DFT results

Within DFT (PBEsol), tetragonal scheelite bismuth vanadate ((110) plane strained biaxially by -1.5%) is found to have a static dielectric constant κ of 45.4. Experiment gives unstrained BiVO4 (monoclinic scheelite) a static permittivity of 68 (ceramic, at microwave frequency). Within optB86b-vdW, tetragonal C2Hf3N [#139] is found to have a density of states within about 0.2 eV of the Fermi energy of 0.196 states/eV per atom. tetragonal AtH2Na3 [#139] ((001) plane strained biaxially by -2%) was studied in DFT (PBEsol), where its mean atomic volume equals 20.0 Å³ per atom. rhombohedral Li3S3SeV [#160] was studied in DFT (PBEsol), where its static dielectric constant κ equals 4.3.